Computed values

1. CN|Ge1Si1Ge2Si1|F at −3% strain with 18×10¹² electrons per cm²: Quantum ESPRESSO (PBE, charged gate) energy-gap Stark shift -58 meV, gate electrode voltage -2.01 V, capacitance-equivalent SiO₂ thickness 1.75 nm
2. tetragonal Th-Rh-Pt compound ThRhPt (No. 139): r2SCAN meta-GGA volume 20.5 A^3/atom